Calculated properties

compound & space group & system & functional & remark & defect formation enthalpy ΔH_f [eV] \\
\hline
ordered Ta0.625Nb0.375C & P4/mmm, No. 123 & neutral Ta vacancy (site 2 of 2), 32-atom cell, from the pure elements & r2SCAN+SOC & doubtful: it includes the strain energy of another functional's geometry & 4.1 \\
Rh3Pt & I4/mmm, No. 139 & neutral O interstitial, 32-atom cell, Pt-rich & SOGGA & doubtful: it includes the strain energy of another functional's geometry & 1.2 \\
Ge & P42/mnm & neutral Ge vacancy (site 2 of 2), 48-atom cell, from the pure elements & HSE06 & doubtful: it includes the strain energy of another functional's geometry & 3.3 \\
Ta3Cu & Pm-3n, No. 223 & neutral Cu vacancy, 32-atom cell, Ta-rich & HSE06 & doubtful: it includes the strain energy of another functional's geometry & 3.6 \\
Ru2NiAl2 & I4mm, No. 107 & neutral Al vacancy (8-fold site), 25-atom cell, from the pure elements & PBEsol & - & 3.9 \\
Sn2Si2CGe3 & Cmm2 & neutral C vacancy (next to 4 Sn), 32-atom cell, from the pure elements & PBEsol & - & -1.3 \\
Sn3O4 & Pbam, No. 55 & neutral O vacancy (site 2 of 2), 42-atom cell, Sn-rich & rev-vdW-DF2 & doubtful: it includes the strain energy of another functional's geometry & 1.3 \\
Ge3SSeTe & P1 & neutral Li interstitial, 36-atom cell, from the pure elements & PBEsol & - & -0.4 \\
Sr2Au4Ge3As & P-4m2, No. 115 & neutral Au vacancy (site 1 of 3), 30-atom cell, from the pure elements & r2SCAN+SOC & - & 0.9 \\
CuCrS2 & R3m, No. 160 & neutral native Cr interstitial, 28-atom cell, from the pure elements & WC & doubtful: it includes the strain energy of another functional's geometry & 1.5 \\
Sr3Rh2Cu & R-3c, No. 167 & neutral native Cu interstitial, 24-atom cell, from the pure elements & HSE06 & doubtful: it includes the strain energy of another functional's geometry & 0.4 \\
Ta4AlGe & I422, No. 97 & neutral Ta vacancy, 24-atom cell, from the pure elements & r2SCAN+SOC & doubtful: it includes the strain energy of another functional's geometry & 2.9 \\
Pb4SnSe4Te & Cm, No. 8 & neutral Se-on-Pb antisite defect (site 3 of 4), 30-atom cell, from the pure elements & SevenNet-l3i5 (machine-learned potential) & - & 1.8 \\
TiMoAl6 & P4/mmm, No. 123 & neutral Ti vacancy, 32-atom cell, from the pure elements & HSE06 & doubtful: it includes the strain energy of another functional's geometry & 3.3 \\
Pd3Cu3Sn2 & Pmm2, No. 25 & neutral Pd-on-Cu antisite defect (site 1 of 2), 32-atom cell, from the pure elements & PET-MAD-S 1.6 (machine-learned potential) & - & -0.7 \\
Ba2Ir2BGe2 & C2/m, No. 12 & neutral B-on-Ir antisite defect, 28-atom cell, from the pure elements & MACE-MPA-0 (machine-learned potential) & - & 2.3 \\
Sr2Sc2Bi2S & I4/mmm, No. 139 & neutral Sc vacancy, 35-atom cell, from the pure elements & r²SCAN & - & -0.2 \\
TiPtSi & Pnma, No. 62 & neutral C interstitial, 24-atom cell, from the pure elements & HSE06 & doubtful: it includes the strain energy of another functional's geometry & 2.2 \\
Hf3VCN3 & Amm2 & neutral N vacancy (next to 4 Hf and 2 V), 32-atom cell, from the pure elements & PBEsol & - & 2.2 \\
RhCuAl2 & Fm-3m, No. 225 & neutral Al vacancy, 32-atom cell, from the pure elements & r²SCAN & doubtful & 1.8 \\
RbC & Pnma, No. 62 & neutral He interstitial, 32-atom cell, Rb-rich & PBEsol & - & 0.3 \\
MgTa2N4 & Cmcm, No. 63 & neutral N vacancy (next to 4 Ta), 42-atom cell, from the pure elements & r²SCAN & - & 2.6 \\
SrAl2S4 & Cccm & neutral O interstitial, 28-atom cell, from the pure elements & PBEsol+D3(BJ) & doubtful: it includes the strain energy of another functional's geometry & -1.2 \\
Hf3Zr5N8 & P-1 & neutral Zr vacancy (site 2 of 3), 32-atom cell, from the pure elements & r2SCAN+SOC & doubtful: it includes the strain energy of another functional's geometry & 2.4 \\